With harmonic transition-state theory on rev-vdW-DF2, we obtain for AlClI3(a) → AlI3(a) + Cl(a) on NiAl(110)-Al/Ni (remark: this method missed its lab check on barriers; no saddle was found on the path) a log₁₀(k_−1/s⁻¹), reverse step, per site with θ = 1 for each reacting adsorbate, T = 300 °C of 11.2.
With harmonic transition-state theory on RPBE//rev-vdW-DF2, we obtain for dissociation of adsorbed SiBr2I2 into SiBrI2* and Br* on Si-terminated t-WSi2(112) (tetragonal) a log₁₀(k_−1/s⁻¹), reverse step, per site with θ = 1 for each reacting adsorbate, T = 300 °C of 2.5 and a common logarithm of the reaction probability per molecule striking the surface from the gas at 300 °C of -5.7.